Simulation summary

According to r2SCAN meta-GGA, an O atom (bonded to 1 In, 2 Ga and 1 Zn at 1.85 to 2.25 Å) in amorphous 3:2:1 indium-gallium-zinc oxide (defect-free, quenched sample 4) (remark: such values missed their lab check; a learned potential made the glass) has a ¹⁷O C_Q of -2.53 MHz and an EFG asymmetry parameter η of 0.36. At the HSE06 on r2SCAN geometries level, an O atom (bonded to 4 Ga at 1.96 to 2.06 Å) in amorphous Ga2O3 (defect-free, quenched sample 6) (remark: such values missed their lab check; a learned potential made the glass) shows a ¹⁷O C_Q of -1.90 MHz. According to HSE06 on r2SCAN geometries, an O atom (bonded to 1 In and 2 Ga; 2.69 Å from the defect) at interstitial H (charge -1; as H on metal; nearest metals In at 1.9 Å, In at 1.9 Å, In at 2.8 Å, Ga at 3.0 Å and Ga at 3.1 Å) in amorphous 2:3:1 indium-gallium-zinc oxide (remark: such values missed their lab check; a learned potential made the glass; usually not the lowest form at this charge; includes a lasting rearrangement of the glass; the sign means little, as η is near 1) has a ¹⁷O C_Q of 4.78 MHz. At the LAK on r2SCAN geometries level, an O atom (bonded to 4 In; 3.26 Å from the defect) at an O vacancy holding two H (charge 0; as two H on metals; the missing O was bonded to 4 In; nearest metals In at 2.1 Å, In at 2.2 Å, In at 2.4 Å, In at 2.6 Å and In at 3.8 Å) in amorphous 3:1:1 indium-gallium-zinc oxide (remark: such values missed their lab check; a learned potential made the glass; the structure isn't a minimum in HSE06) shows a ¹⁷O C_Q of -1.88 MHz. According to r2SCAN meta-GGA, an O atom (bonded to 1 In and 4 Zn; to 1 In and 3 Zn without the defect; 2.89 Å from the defect) at an O vacancy holding one H (charge +1; as H on metal; the missing O was bonded to 1 In and 3 Zn; nearest metals Zn at 1.9 Å, Zn at 2.0 Å, In at 2.3 Å, Zn at 2.6 Å and Zn at 3.4 Å) in amorphous In-Zn oxide (In:Zn = 1:2) (remark: such values missed their lab check; a learned potential made the glass) has a ¹⁷O C_Q of -2.18 MHz and an EFG asymmetry parameter η of 0.45. At the r2SCAN meta-GGA level, an O atom (bonded to 3 Ga; 3.57 Å from the defect) at an O vacancy holding one H (charge -1; as H on metal; the missing O was bonded to 1 Ga and 3 Zn; nearest metals Ga at 1.6 Å, Zn at 1.8 Å, Zn at 2.1 Å, Zn at 2.7 Å and Ga at 3.2 Å) in amorphous Ga-Zn oxide (Ga:Zn = 1:5) (remark: such values missed their lab check; a learned potential made the glass; metals trap two of the electrons, and in HSE06 such forms are almost never as stable as charge +1) shows a ¹⁷O C_Q of 4.59 MHz and an EFG asymmetry parameter η of 0.28. At the LAK on r2SCAN geometries level, an O atom (bonded to 1 Ga and 2 Zn; 3.81 Å from the defect) at an O vacancy with one H 3.9 Å away (charge -1; as H on metal; the missing O was bonded to 3 Ga; the metals nearest to the vacant site are Ga at 1.3 Å, Ga at 1.5 Å, Zn at 1.8 Å, Zn at 3.2 Å and Zn at 3.3 Å) in amorphous Ga-Zn oxide (Ga:Zn = 1:1) (remark: such values missed their lab check; a learned potential made the glass; metals trap two of the electrons) shows a ¹⁷O C_Q of 4.07 MHz. At the r2SCAN meta-GGA level, an O atom (bonded to 1 In and 3 Zn; 3.33 Å from the defect) at interstitial H (charge -1; as H on metal; nearest metals Zn at 1.7 Å, Zn at 1.7 Å, Zn at 2.9 Å, Zn at 3.1 Å and Zn at 3.2 Å) in amorphous oxide of In and Zn in the atomic ratio 1:5 (remark: such values missed their lab check; a learned potential made the glass; usually not the lowest form at this charge) shows a ¹⁷O C_Q of 4.56 MHz and an EFG asymmetry parameter η of 0.58.